First-principles data

Calculations on BeZn2 in Amm2 (+0.5% biaxial strain in the (100) plane) with DFT-PBE yield a lattice parameter a of 4.031 Å, a cell length b of 2.680 Å, a lattice constant c of 14.15 Å, a calculated density of 6.075 g cm⁻³, a mean nearest-neighbor separation of 2.525 Å and a smallest first-neighbour distance of zinc of 2.493 Å. With DFT-PBEsol, we obtain for Nb2TaN3 in C2/m, monoclinic a N(E) within ~0.4 eV of EF of 0.412 states/eV per atom. Calculations on SnAuAg in I4/mmm, tetragonal (uniaxial [110] strain of -1.5%) with MACE-MPA-0 (machine-learned potential) yield an average volume per atom of 21.1 Å^3/atom. Calculations on Cu2FeWSb2 in P4mm, tetragonal (ε = +4.5% along [110], all other strain components zero) with PET-OMat-S (machine-learned potential) yield a strain energy Es of 18.83 meV/atom and a uniaxial tensile stress (negative in compression) of 7.669 GPa. With DFT-r2SCAN, we obtain for Sr2PbTi3O9 in P4/mmm (-1% biaxial strain in the (001) plane) a strain energy Es of 3.102 meV/atom and an average in-plane normal stress (+ tensile, − compressive) of -3.960 GPa. With GFN1-xTB (tight binding), we obtain for a nanosheet of Mo2SSe3 a calculated band gap of 1.28 eV. Calculations on Ge2CO6 in C2, monoclinic (lattice fixed to that of Si2CO6) with MACE-MPA-0 (machine-learned potential) yield a K0 of 110 GPa. Calculations on CrWO4 in P-421m, tetragonal with PET-OMat-S (machine-learned potential) (remark: doubtful: it relaxed to a cell whose proportions differ from the given one's by over 8%) yield an average volume per atom of 11.3 Å^3/atom.